DFT results

Formula & Symmetry & Method & Mean electron effective mass [electron masses] \\
\hline
Rb$_2$LiAgF$_6$ & Fm-3m & r²SCAN & 5.40 \\
Sr$_2$Sb$_2$O$_2$Se$_3$ & C2/m & r²SCAN & 0.33 \\
beta1-K2ThF6 & - & r²SCAN & 6.60 \\
Ba$_6$Bi$_4$O & P4/mnc & r2SCAN+rVV10 & 0.55 \\
strontium magnesium molybdate & C2/m & r²SCAN & 1.30 \\
BaYAuTe2S & Cmcm & r2SCAN+rVV10 & 0.58 \\
AgBe4SbO7 & P63mc & r²SCAN & 0.39 \\
K$_3$(BF$_4$)F$_2$ & Cmc2$_1$ & r²SCAN & 0.62 \\
Ti2VO6 & P42/mnm & r2SCAN+U & 4.40 \\
ZrNF & R-3m & r²SCAN & 0.89 \\
Sr$_2$SF$_2$ & P-3m1 & r²SCAN & 0.56 \\
Cs$_2$KTlCl$_6$ & Fm-3m & r2SCAN+rVV10 & 0.64 \\
Bi$_2$Fe$_2$Ga$_2$O$_9$ & Pbam & r2SCAN+U & 4.80 \\
Ag$_2$PtBr$_8$ & C2/m & r2SCAN+rVV10 & 1.50 \\
Ba$_3$YPtRuO$_9$ & C2/m & r²SCAN & 2.90 \\
La2NiInO6 & P21/c & r2SCAN+U & 1.70 \\